DFT results

Compound  System  Method  Remark  Saddle-point energy (isolated molecule + pristine glass taken as zero) [eV]  Reaction barrier measured from the molecule's most stable state beside the bond [eV]
FSG (SiOF) with 7 at.% F (modeled as Si₃₆F₈O₆₈)  reaction Si-O + HBr → Si-Br + H-O of one molecule with one Si-O bond, attack on Si bonded to 4 O, cleaving one 1.63 Å bond to O that bridges 2 Si at 128°, site chosen for low product energy  r²SCAN+rVV10  barely checked against measurements; the glass is a bond-switching model; probably about 0.2 eV too low, to judge by coupled cluster on molecules; the highest of 2 saddles  2.32  2.20